Calculated properties

PtAl4Ge (101) in #123, d_slab = 3.4 Å by hybrid DFT (HSE06) -> theoretical band gap 0.00 eV
BaZnAlSi2 (100) in #119, d_slab = 4.4 Å by hybrid DFT (HSE06) -> density of states within about 0.2 eV of the Fermi level 0.724 states/eV per atom
KOsF6 in R-3, (11-20) surface, 7.5 Å film by DFT-PBEsol -> largest spin moment on one atom 2.073 μB
SrPd2Si2 in I4/mmm, (100) surface, 4.3 Å film by hybrid DFT (HSE06) (remark: doubtful: it includes the strain energy of another functional's geometry) -> surface energy 1.00 J/m²
Na6CdGe2 (010) in #12, d_slab = 10.4 Å by DFT (r2SCAN) -> theoretical band gap 0.00 eV
Mg2SiO4 in #36, ruthenium-for-silicon substitution (RuSi), 1 out of 6 by mBEEF (remark: doubtful: differences from other cells or methods may come from unequal k-meshes, smearings or other settings) -> largest spin moment on one atom 1.478 μB
AgAlO2, (100) slab, approx. thickness 11 Å, Au instead of the outermost Ag by hybrid DFT (HSE06) -> theoretical smallest direct gap 3.267 eV
InAl2BAs4 in #160, neutral arsenic-on-aluminum antisite defect (AsAl) (site 2 of 2), supercell size: 32 atoms, reference: pure elements by DFT-PBEsol (remark: doubtful) -> formation energy 2.12 eV
HfPdZn4 (110) in #123, d_slab = 10.6 Å by hybrid DFT (HSE06) (remark: doubtful: it includes the strain energy of another functional's geometry) -> surface energy 1.26 J/m²
TaSe3 in #11 by vdW-DF-C09 -> density of states within about 0.4 eV of the Fermi level 0.198 states/eV per atom
Y2Cu2O2SeS in Imma by DFT (r2SCAN) -> electron effective mass 0.32 electron masses
Y7Ni2Se2 in #44 by DFT (r2SCAN) -> formation energy -0.90 eV per atom
In4GaAl3Sb8 in #160, neutral gallium-on-indium antisite defect (GaIn) (site 1 of 2), supercell size: 32 atoms, reference: pure elements by hybrid DFT (HSE06) (remark: doubtful: it includes the strain energy of another functional's geometry) -> formation energy -0.04 eV
MgCuAs, (11-20) slab, around 8 Å in thickness, indices relative to the ordered structure's axes, outermost Mg exchanged for Zn by HSEsol+SOC -> theoretical smallest direct gap 0.488 eV
Ca5Mg in #189, neutral magnesium interstitial (Mg_i), 36-atom cell, Ca-rich growth conditions by r²SCAN+D3(BJ)-ATM (remark: doubtful: it includes the strain energy of another functional's geometry) -> formation energy 0.79 eV
SrGa6 (101) in #125, d_slab = 11.9 Å by DFT-PBEsol -> density of states within about 0.2 eV of the Fermi level 0.340 states/eV per atom